Calculated properties

We ran TPSS on tetragonal TaRu₃ in I4/mmm, tetragonal (with the lattice vectors of TaAl₃) and found that its calculated VBM–CBM gap is 0.00 eV.

We ran hybrid DFT (HSE06) on Sr3Cu2Zn2As4 in P-3m1 and found that its calculated VBM–CBM gap is 0.56 eV.

When LaLu5IrSe2 in Amm2 is calculated with BEEF-vdW, the calculated VBM–CBM gap is 0.00 eV.

When Sn4GeS4Se6 in P3m1 is calculated with PBE0 (remark: doubtful: the run may have ended in a false, metastable or unconverged electronic or spin state), the calculated VBM–CBM gap is 1.36 eV.

When monoclinic C₁₀H₂I₂O₂S₂ in C2/c, monoclinic is calculated with DD-r2SCANH, the calculated VBM–CBM gap is 2.10 eV.

We ran rMS-RPBEl on trigonal Co₇Au₂ in P-31m, trigonal (with the lattice vectors of Pd₇Au₂) and found that its calculated VBM–CBM gap is 0.00 eV.

When rhombohedral SeO₃ in R-3c, rhombohedral is calculated with DFT (r2SCAN) (remark: doubtful: two programs disagree under PBEsol), the calculated VBM–CBM gap is 1.17 eV.

When Ge2H4O2SSe in Pc is calculated with rVV10, the calculated VBM–CBM gap is 1.79 eV.

When tetragonal MgZnSe₂ in I-42d, tetragonal is calculated with PBEsol0, the calculated VBM–CBM gap is 3.62 eV.

When rhombohedral Mn₃WO₆ in R-3, rhombohedral is calculated with optB88-vdW+U (remark: not the ground state), the calculated VBM–CBM gap is 1.61 eV.

We ran DD-r2SCANH on Rb2TaNbO6 in Imm2 (on the lattice of K2TaNbO6) and found that its calculated VBM–CBM gap is 3.96 eV.

When hexagonal Sc₂O₃ in P6₃/mmc, hexagonal (with the lattice vectors of Ga₂O₃) is calculated with LC-ωPBE, the calculated VBM–CBM gap is 10.51 eV. In experiments on unstrained Sc2O3 (Ia-3), the band gap is 6.0 eV (approximate).